Y₂BiO₂ (I4/mmm), (100) facet, 9.7 Å film by LDA → surface energy σ 1.22 J/m^2
ZrGeO₄ (I4̄m2), (100) facet, 7.7 Å film by SevenNet-0 (machine-learned potential) → surface energy σ 0.64 J/m^2
ferroelectric orthorhombic ZrO₂, (100) facet, 8.0 Å film by r2SCAN+rVV10 (remark: doubtful: the cells may differ in a second way, such as a distortion that only some of them made, so their differences needn't come from the stated change) → surface energy σ 1.66 J/m^2 [expt.: ZrO2 (amorphous): mean surface energy = 0.5 J/m² (surface in air, drop solution calorimetry)]
Ni, (111) facet, 12.2 Å film by PET-OMat-S (machine-learned potential) → surface energy σ 2.05 J/m^2 [expt.: Ni (Fm-3m): mean surface energy = 2.28 J/m²]
B1 InN, (001) facet, 7.0 Å film by PBE (remark: doubtful: it includes the strain energy of another functional's geometry) → surface energy σ 0.77 J/m^2
ordered Hf₀.₅Ti₀.₅O₂ (P2₁), (100) facet, 4.9 Å film by PBEsol → surface energy σ 1.32 J/m^2
Pb₂CGe (R3m), (112̄0) facet, 8.2 Å film by PET-OMat-S (machine-learned potential) → surface energy σ 0.66 J/m^2
MnFeNi₂ (Pmmm), (110) facet, 6.0 Å film by MACE-MPA-0 (machine-learned potential) (remark: not the ground state) → surface energy σ 1.94 J/m^2
Pb5S4Se (C2/m), (100) surface, 6.2 Å film by PBE → surface energy σ 0.41 J/m^2
AuCu3-type ScIn₃ (Pm3̄m), (111) facet, 10.3 Å film by LDA (remark: doubtful: it includes the strain energy of another functional's geometry) → surface energy σ 0.84 J/m^2
GeHfO₄ (Cmmm), (100) facet, 9.8 Å film by PBE → surface energy σ 0.90 J/m^2
hcp Ag, (0001) facet, 14.4 Å film by PBE → surface energy σ 0.73 J/m^2 [expt.: Ag (Fm-3m): mean surface energy = 1.14 J/m²]
LiNi₂Sn (Fm3̄m), (110) facet, 4.2 Å film by r2SCAN → surface energy σ 0.93 J/m^2
ordered Si₁.₅Ge₀.₅C (Imm2), (100) facet, 9.6 Å film by PBEsol → surface energy σ 1.53 J/m^2
NaBiSSe (R3m), (112̄0) facet, 8.2 Å film by PBE (remark: doubtful: it includes the strain energy of another functional's geometry) → surface energy σ 0.33 J/m^2
ordered W₀.₄Mo₀.₆ (C2/m), (110) facet, 12.6 Å film by MACE-MPA-0 (machine-learned potential) → surface energy σ 3.40 J/m^2
La₂SSe₂ (P6̄m2), (112̄0) facet, 9.3 Å film by r2SCAN (remark: doubtful: it includes the strain energy of another functional's geometry) → surface energy σ 0.52 J/m^2
hcp Rh (P63/mmc), (0001) surface, 11.0 Å film by PET-MAD-S 1.6 (machine-learned potential) → surface energy σ 2.34 J/m^2
K₂S₃ (Cmc2₁), (100) facet, 10.7 Å film by PBEsol → surface energy σ 0.28 J/m^2
ScGaN2 (Pmc21), (010) surface, 11.8 Å film by PBE (remark: doubtful: it includes the strain energy of another functional's geometry) → surface energy σ 1.62 J/m^2
AlNbO₄ (Pnc2), (010) facet, 4.6 Å film by MACE-MPA-0+D3(BJ) (machine-learned potential) → surface energy σ 1.22 J/m^2
ordered Cd₀.₅Hg₀.₅Te (P3m1), (112̄0) facet, 4.6 Å film by SevenNet-l3i5 (machine-learned potential) → surface energy σ 0.08 J/m^2
Ta₂O₅ (Pmmn), (010) facet, 6.6 Å film by PBE → surface energy σ 0.63 J/m^2
antifluorite Li₂S, (111) facet, 6.6 Å film by r2SCAN → surface energy σ 0.40 J/m^2
Pt2GaSb (Pmn21), (100) surface, 7.6 Å film by PBEsol → surface energy σ 1.19 J/m^2
RbKRe₄As₄ (C2/m), (010) facet, 4.0 Å film by PBEsol (remark: doubtful: it includes the strain energy of another functional's geometry) → surface energy σ 1.30 J/m^2
trigonal Te (P3₁21), (101̄1) facet, 8.4 Å film by PBE → surface energy σ 0.46 J/m^2
ordered ZnS₀.₅Se₀.₅ (P3m1), (112̄0) facet, 3.8 Å film by MACE-MPA-0 (machine-learned potential) → surface energy σ 0.25 J/m^2
ordered W₀.₈Mo₀.₂ (Fmmm), (010) facet, 4.5 Å film by EAM (force field) → surface energy σ 2.48 J/m^2
ordered Al₀.₇₅In₀.₂₅ (I4/mmm), (100) facet, 4.2 Å film by PBE → surface energy σ 0.65 J/m^2
zinc-blende ZnO, (110) facet, 6.4 Å film by r2SCAN → surface energy σ 1.15 J/m^2
ordered Ge₀.₅Sn₀.₅O₂ (Cmmm), (100) facet, 13.1 Å film by MACE-MPA-0+D3(BJ) (machine-learned potential) → surface energy σ 1.29 J/m^2